Computed values

We ran r²SCAN on GeMg₂Rh in R3m and found that its CIELAB lightness L* is 79, its CIE a* is 3, its CIELAB yellow-blue coordinate b* is 9 and its C*ab is 10.
When BaCu2P2S6 in P-1 is calculated with r²SCAN, the minimum P–S interatomic distance is 2.02 Å, the minimum Cu–S interatomic distance is 2.25 Å and the minimum Ba–S interatomic distance is 3.15 Å.